Ba2CuTeO6 (I4/mmm) | r2SCAN meta-GGA | formation energy per atom: -2.00 eV atom⁻¹
KHo(SO4)2·H2O (P21/c) | r2SCAN meta-GGA | formation energy per atom: -2.04 eV atom⁻¹
Cs2Rb4BiSb (P-6m2) | r2SCAN+rVV10 | formation energy per atom: -0.48 eV atom⁻¹
HgCrF5 (C2/c) | r2SCAN+U | formation energy per atom: -2.40 eV atom⁻¹
La2Ni3RhSn4 (P-4m2) | r2SCAN meta-GGA | formation energy per atom: -0.63 eV atom⁻¹
Cs2NaAlH6 (R-3m) | r2SCAN meta-GGA | formation energy per atom: -0.34 eV atom⁻¹
KPr2TaO6 (C2/m) | r2SCAN meta-GGA | formation energy per atom: -3.28 eV atom⁻¹
C18H18N2 (P-1) | r2SCAN+rVV10 | formation energy per atom: 0.08 eV atom⁻¹
Ag6HgF8 (R-3) | r2SCAN meta-GGA | formation energy per atom: -1.20 eV atom⁻¹
Ti3FeNi2 (P4/mmm) | r2SCAN meta-GGA | formation energy per atom: -0.30 eV atom⁻¹
Cs2BaV2O7 (R-3m) | r2SCAN meta-GGA | formation energy per atom: -2.70 eV atom⁻¹
K2BaBe2H8 (R-3m) | r2SCAN meta-GGA | formation energy per atom: -0.43 eV atom⁻¹
RbHC4O4Cl6 (C2/c) | r2SCAN+rVV10 | formation energy per atom: -0.86 eV atom⁻¹
Rh4Pt2Sn2B (I4/mmm) | r2SCAN meta-GGA | formation energy per atom: -0.43 eV atom⁻¹
corundum-type Yb2S3 | r2SCAN meta-GGA | formation energy per atom: -1.99 eV atom⁻¹
KBeScF6 (P21/m) | r2SCAN meta-GGA | formation energy per atom: -3.78 eV atom⁻¹
Ca6Cu2Ga (Immm) | r2SCAN meta-GGA | formation energy per atom: -0.15 eV atom⁻¹
Ni2GaSe2S (Cc) | r2SCAN meta-GGA | formation energy per atom: -0.47 eV atom⁻¹
C3H7NO2 (P212121) | r2SCAN+rVV10 | formation energy per atom: -0.49 eV atom⁻¹
NaCaPt2P2 (Pmc21) | r2SCAN meta-GGA | formation energy per atom: -0.99 eV atom⁻¹
Cs2RbCd2Cl7 (I4/mmm) | r2SCAN+rVV10 | formation energy per atom: -1.93 eV atom⁻¹
Pu2O2Se (P-3m1) | r2SCAN meta-GGA | formation energy per atom: -3.05 eV atom⁻¹
SrCrVO5 (C2/c) | r2SCAN+U | formation energy per atom: -2.69 eV atom⁻¹
CaMg4Sn3 (P4/mmm) | r2SCAN meta-GGA | formation energy per atom: -0.35 eV atom⁻¹
CaCd2NpO6 (R3) | r2SCAN meta-GGA | formation energy per atom: -2.42 eV atom⁻¹
YAgAl3 (I-4m2) | r2SCAN meta-GGA | formation energy per atom: -0.38 eV atom⁻¹
ordered Cs0.375Rb0.5Na0.125Cl (R-3m) | r2SCAN+rVV10 | formation energy per atom: -2.23 eV atom⁻¹
TaRe3Be8 (P3m1) | r2SCAN meta-GGA | formation energy per atom: -0.43 eV atom⁻¹
CsK4ReO6 (C2/m) | r2SCAN meta-GGA | formation energy per atom: -1.81 eV atom⁻¹
Sr6AmO8 (Fm-3m) | r2SCAN meta-GGA | formation energy per atom: -2.99 eV atom⁻¹
Ba3Pt2Sb3 (Cmcm) | r2SCAN+rVV10 | formation energy per atom: -1.05 eV atom⁻¹
Ti4Ni15Sb (P4/mmm) | r2SCAN meta-GGA | formation energy per atom: -0.38 eV atom⁻¹